Computed values

| crystal | case | functional | remark | log10(k′/s⁻¹), with k′ the pseudo-first-order rate constant at 100 Pa co-reactant and 200 °C | log10(k′/s⁻¹), with k′ the pseudo-first-order rate constant at 100 Pa co-reactant and 300 °C | log10(k′/s⁻¹), with k′ the pseudo-first-order rate constant at 100 Pa co-reactant and 400 °C |
|---|---|---|---|---|---|---|
| gas-phase reaction MoCl5 + SiH4 → MoHCl4 + SiH3Cl | - | transition-state theory on CCSD(T)//PBE0-D3(BJ) | not checked against measurements | -3.2 | -2.2 | -1.4 |
| the gas-phase reaction Sb(SiMe3)3 + NH3 → Sb(SiMe3)2(NH2) + SiHMe3 | - | transition-state theory on ωB97M-V//PBE0-D3(BJ) | not checked against measurements; the barrier from the reactants' complex may be much higher | -24.0 | -19.3 | -16.0 |
| gas-phase reaction Te(NMe2)2 + NH3 → Te(NH2)(NMe2) + HNMe2 | - | transition-state theory on ωB97M(2)//PBE0-D3(BJ) | not checked against measurements; the barrier from the reactants' complex may be much higher | -6.8 | -5.2 | -4.0 |
| gas-phase reaction Nb(NEt2)5 + H2O → Nb(NEt2)4(OH) + HNEt2 | - | transition-state theory on r2SCAN-D4//PBE0-D3(BJ) | not checked against measurements; the barrier from the reactants' complex may be much higher | 1.6 | 1.7 | 1.7 |
| gas-phase reaction SiH2Cl2 + HF → SiH2FCl + HCl | - | transition-state theory on CCSD(T)//PBE0-D3(BJ) | not checked against measurements; the barrier from the reactants' complex may be much higher | -9.3 | -7.1 | -5.6 |
| gas-phase reaction Zn(dmap)2 + H2O → Zn(OH)(dmap) + Hdmap | dmap: 1-dimethylamino-2-propoxo | transition-state theory on CCSD(T)//PBE0-D3(BJ) | not checked against measurements; the saddle lies below the separated products; the reactants first form a complex; the barrier from the reactants' complex may be much higher | 3.1 | 4.3 | 4.3 |
| gas-phase reaction SiH3(NiPr2) + HF → SiH3F + HNiPr2 | - | transition-state theory on CCSD(T)//PBE0-D3(BJ) | not checked against measurements; the barrier from the reactants' complex may be much higher | -0.1 | 0.2 | 0.5 |
| gas-phase reaction Ge(OtBu)4 + H2O → Ge(OH)(OtBu)3 + tBuOH | - | transition-state theory on ωB97M-V//PBE0-D3(BJ) | not checked against measurements; the barrier from the reactants' complex may be much higher | -7.3 | -5.6 | -4.4 |
| gas-phase reaction SiH2(NMe2)2 + NH3 → SiH2(NH2)(NMe2) + HNMe2 | - | transition-state theory on CCSD(T)//PBE0-D3(BJ) | not checked against measurements; the barrier from the reactants' complex may be much higher | -10.6 | -8.4 | -6.9 |
| gas-phase reaction MoOBr4 + SiH4 → Mo(O)HBr3 + SiH3Br | - | transition-state theory on r2SCAN-D4//PBE0-D3(BJ) | not checked against measurements | -6.9 | -5.2 | -4.0 |
| gas-phase reaction InMe2Cl + HF → InMeFCl + CH4 | - | transition-state theory on r2SCAN-D4//PBE0-D3(BJ) | not checked against measurements; the barrier from the reactants' complex may be much higher | 2.2 | 2.4 | 2.5 |
| gas-phase reaction OsCp2 + HF → OsCpF + CpH | - | transition-state theory on ωB97M(2)//PBE0-D3(BJ) | not checked against measurements; the saddle lies below the separated products; the barrier from the reactants' complex may be much higher | -20.4 | -15.2 | -12.1 |